DFT results

Crystal	Symmetry	Case	Method	Calculated bandgap [eV]
SrSn2Te3	P-3m1	-	hybrid DFT (HSE06)	1.07
CdPb₆STe₆	R3m	(0001)-plane biaxial strain: +1.5%	hybrid DFT (HSE06)	1.00
Sr2WCO6	P-1	-	DFT (r2SCAN)	1.85
PbLaCsF₆	P3	-	r2SCANh	6.59